G0W0@ωB97X-D3(BJ)//ωB97X-D3(BJ) run on gaseous WF2Cl2, name: dichlorodifluorotungsten (remark: not checked against measurements) finished: binding energy of occupied level 13 (counted from the highest, with levels of like energy grouped) = 17.0 eV, binding energy of occupied level 14 (counted from the highest, with levels of like energy grouped) = 25.2 eV, binding energy of occupied level 15 (counted from the highest, with levels of like energy grouped) = 36.7 eV
G0W0@ωB97X-D3(BJ)//ωB97X-D3(BJ) run on gaseous Ni(CO)(PF3), name: carbonyl(trifluorophosphine)nickel (remark: not checked against measurements) finished: binding energy of occupied level 13 (counted from the highest, with levels of like energy grouped) = 19.2 eV, binding energy of occupied level 14 (counted from the highest, with levels of like energy grouped) = 19.4 eV, binding energy of occupied level 15 (counted from the highest, with levels of like energy grouped) = 22.5 eV, binding energy of occupied level 16 (counted from the highest, with levels of like energy grouped) = 35.0 eV, binding energy of occupied level 17 (counted from the highest, with levels of like energy grouped) = 38.2 eV, binding energy of occupied level 18 (counted from the highest, with levels of like energy grouped) = 39.7 eV
G0W0@ωB97X-D3(BJ)//ωB97X-D3(BJ) run on gaseous Si(iPr)Cl2, name: dichloro(isopropyl)silicon (remark: not checked against measurements) finished: binding energy of occupied level 13 (counted from the highest, with levels of like energy grouped) = 14.7 eV, binding energy of occupied level 14 (counted from the highest, with levels of like energy grouped) = 15.3 eV, binding energy of occupied level 15 (counted from the highest, with levels of like energy grouped) = 15.9 eV, binding energy of occupied level 16 (counted from the highest, with levels of like energy grouped) = 16.9 eV, binding energy of occupied level 17 (counted from the highest, with levels of like energy grouped) = 17.2 eV, binding energy of occupied level 18 (counted from the highest, with levels of like energy grouped) = 19.9 eV
G0W0@ωB97X-D3(BJ)//ωB97X-D3(BJ) run on gaseous Si(iPr)4, name: tetraisopropylsilane finished: binding energy of occupied level 13 (counted from the highest, with levels of like energy grouped) = 16.3 eV, binding energy of occupied level 14 (counted from the highest, with levels of like energy grouped) = 18.9 eV, binding energy of occupied level 15 (counted from the highest, with levels of like energy grouped) = 19.8 eV
G0W0@ωB97X-D3(BJ)//ωB97X-D3(BJ) run on gaseous GeHF2, name: difluorogermyl radical (remark: not checked against measurements) finished: binding energy of occupied level 13 (counted from the highest, with levels of like energy grouped) = 36.8 eV
G0W0@ωB97X-D3(BJ)//ωB97X-D3(BJ) run on gaseous LaCl2(NEt2), name: dichloro(diethylamido)lanthanum (remark: not checked against measurements) finished: binding energy of occupied level 13 (counted from the highest, with levels of like energy grouped) = 15.9 eV, binding energy of occupied level 14 (counted from the highest, with levels of like energy grouped) = 16.3 eV, binding energy of occupied level 15 (counted from the highest, with levels of like energy grouped) = 19.0 eV, binding energy of occupied level 16 (counted from the highest, with levels of like energy grouped) = 20.9 eV, binding energy of occupied level 17 (counted from the highest, with levels of like energy grouped) = 22.6 eV, binding energy of occupied level 18 (counted from the highest, with levels of like energy grouped) = 22.9 eV
G0W0@ωB97X-D3(BJ)//ωB97X-D3(BJ) run on gaseous HfCl4(NHMe2), name: tetrachloro(dimethylamine)hafnium (remark: not checked against measurements) finished: binding energy of occupied level 13 (counted from the highest, with levels of like energy grouped) = 17.1 eV, binding energy of occupied level 14 (counted from the highest, with levels of like energy grouped) = 18.2 eV, binding energy of occupied level 15 (counted from the highest, with levels of like energy grouped) = 22.4 eV, binding energy of occupied level 16 (counted from the highest, with levels of like energy grouped) = 24.1 eV, binding energy of occupied level 17 (counted from the highest, with levels of like energy grouped) = 24.1 eV, binding energy of occupied level 18 (counted from the highest, with levels of like energy grouped) = 24.5 eV
G0W0@ωB97X-D3(BJ)//ωB97X-D3(BJ) run on gaseous SeCl(OSiMe3), name: chloro(trimethylsiloxo)selenium (remark: not checked against measurements) finished: binding energy of occupied level 13 (counted from the highest, with levels of like energy grouped) = 21.4 eV, binding energy of occupied level 14 (counted from the highest, with levels of like energy grouped) = 22.3 eV, binding energy of occupied level 15 (counted from the highest, with levels of like energy grouped) = 23.2 eV, binding energy of occupied level 16 (counted from the highest, with levels of like energy grouped) = 25.7 eV, binding energy of occupied level 17 (counted from the highest, with levels of like energy grouped) = 30.9 eV
G0W0@ωB97X-D3(BJ)//ωB97X-D3(BJ) run on gaseous SiMe2(OEt), name: ethoxodimethylsilicon (remark: not checked against measurements) finished: binding energy of occupied level 13 (counted from the highest, with levels of like energy grouped) = 14.7 eV, binding energy of occupied level 14 (counted from the highest, with levels of like energy grouped) = 16.2 eV, binding energy of occupied level 15 (counted from the highest, with levels of like energy grouped) = 17.3 eV, binding energy of occupied level 16 (counted from the highest, with levels of like energy grouped) = 20.5 eV, binding energy of occupied level 17 (counted from the highest, with levels of like energy grouped) = 22.2 eV, binding energy of occupied level 18 (counted from the highest, with levels of like energy grouped) = 22.7 eV
G0W0@ωB97X-D3(BJ)//ωB97X-D3(BJ) run on gaseous NiOBr, name: bromooxonickel (remark: not checked against measurements) finished: binding energy of occupied level 13 (counted from the highest, with levels of like energy grouped) = 13.7 eV, binding energy of occupied level 14 (counted from the highest, with levels of like energy grouped) = 14.4 eV, binding energy of occupied level 15 (counted from the highest, with levels of like energy grouped) = 15.8 eV, binding energy of occupied level 16 (counted from the highest, with levels of like energy grouped) = 16.0 eV, binding energy of occupied level 17 (counted from the highest, with levels of like energy grouped) = 16.5 eV, binding energy of occupied level 18 (counted from the highest, with levels of like energy grouped) = 23.7 eV